[r²SCAN] triclinic lead titanium rhenium oxide Pb2TiReO6 in P-1, #2: formation enthalpy = -1.96 eV atom⁻¹
[r2SCAN+rVV10] RbTlPb2S3 in P-1: formation enthalpy = -0.72 eV atom⁻¹